First-principles data

CsCl-type ruthenium monosilicide(110) (space group Pm-3m), 16.5 Å slab / DFT-LDA / E_vac − EF: 5.2 eV
MoReS4 (space group Pmma), two-dimensional crystal, 1L nanosheet / rev-vdW-DF2 / E_vac − EF: 4.5 eV
CoNiGeSi (space group P21), (100) surface, 13.7 Å film / r2SCAN meta-GGA / E_vac − EF: 4.8 eV
CoNiSi4 (space group R-3m), (11-20) surface, 7.5 Å film / DFT-LDA / E_vac − EF: 5.2 eV
Pt (space group Fm-3m), (110) surface, 4.2 Å film / r2SCAN+rVV10 / E_vac − EF: 5.4 eV [measured: work function 5.84 eV (single crystal, (110) face, field emission)]
cobalt disilicide, (111)-oriented film, ~9 Å thick / r2SCAN meta-GGA / E_vac − EF: 5.3 eV
HfPtGe2 (space group Pmn21), (010) surface, 11.5 Å film / optB86b-vdW / E_vac − EF: 4.0 eV
face-centered cubic palladium(311), 10.5 Å slab / PBE+D2 / E_vac − EF: 4.9 eV [measured: Pd (Fm-3m): work function 4.99 eV (value at 0 K, vacuum thermionic emission)]
Ga3SbS4(100) (space group I4/mmm), 5.4 Å slab / DFT (PBEsol) / E_vac − EF: 4.0 eV
CeAl3 (space group Pm-3m), (111) surface, 14.9 Å film / r2SCAN meta-GGA / E_vac − EF: 3.4 eV
Pt2Mo-type VNi2(010), 8.9 Å slab / DFT-LDA / E_vac − EF: 4.4 eV
cobalt metal, (001)-oriented film, ~12 Å thick / PW91 / E_vac − EF: 4.7 eV